Calculated properties

Crystal & Space group & Case & Theory & Remark & Formation energy [eV per atom] \\
\hline
K4CdP2 & R-3m, no. 166 & - & SCAN+rVV10 & - & -0.45 \\
BeCd3Te4 & I-42m, no. 121 & - & DFT-PBEsol & - & -0.36 \\
NiAgCu2 & R-3m, no. 166 & - & PET-OMat-S (machine-learned potential) & - & 0.12 \\
Fr2WBr6 & Fm-3m, no. 225 & - & PET-MAD-S 1.6 (machine-learned potential) & - & -1.34 \\
Mo8AlCdGe2C4 & Imm2 & - & DFT (r2SCAN) & - & -0.08 \\
ScTi3Ni8 & R3m, no. 160 & - & DFT-PBEsol & - & -0.42 \\
MgCdHg3O5 & Cm, no. 8 & - & vdW-DF-C09 & doubtful: it includes the strain energy of another functional's geometry & -1.34 \\
Ba3Pt7Ga2 & C2/m & - & rev-vdW-DF2 & doubtful: it includes the strain energy of another functional's geometry & -0.77 \\
Pb5SSe2Te2 & Immm, no. 71 & - & r²SCAN+SOC & doubtful: it includes the strain energy of another functional's geometry & -0.48 \\
La6NSe3S2 & C2/m, no. 12 & - & r²SCAN+D4+SOC & doubtful: it includes the strain energy of another functional's geometry & -2.23 \\
ScTiCu4Al2 & I41/amd, no. 141 & - & DFT (LDA) & doubtful: it includes the strain energy of another functional's geometry & -0.39 \\
Sc4VFe3O12 & P-1, no. 2 & - & DFT-PBEsol & doubtful & -2.57 \\
LiGaSi & F-43m, no. 216 & - & DFT-PBEsol & - & -0.16 \\
ordered InSe0.75S0.25 & P2/m, no. 10 & 2D sheet, 1 ML & r²SCAN+rVV10 & doubtful: it includes the strain energy of another functional's geometry & -0.62 \\
TaNi4Ga & C2/m, no. 12 & - & DFT (r2SCAN) & - & -0.28 \\
InI2 (indium diiodide) & Pnna, no. 52 & - & SG4 & doubtful: it includes the strain energy of another functional's geometry & -0.56 \\
V5MoMn4 & P4/mmm, no. 123 & - & DFT-PBEsol & - & -0.25 \\
CrNiP & Pnma, no. 62 & - & DFT (r2SCAN) & not the ground state; doubtful & -0.61 \\
TaRh8 & I4/mmm, no. 139 & - & DFT-PBEsol & - & -0.25 \\
Ta3MoAs3P & Cm, no. 8 & - & mBEEF & doubtful: it includes the strain energy of another functional's geometry & -0.55 \\
Y2CuGa & P4/mmm, no. 123 & - & hybrid DFT (HSE06) & doubtful: it includes the strain energy of another functional's geometry & -0.47 \\
CrMoAs2 & Pmc21, no. 26 & - & hybrid DFT (HSE06) & doubtful: it includes the strain energy of another functional's geometry & 0.03 \\
GaSF & P3m1 & - & r²SCAN+D3(BJ) & - & -1.66 \\
Fe2Pt2PdNi2 & C2/m & - & MACE-MPA-0 (machine-learned potential) & - & -0.12 \\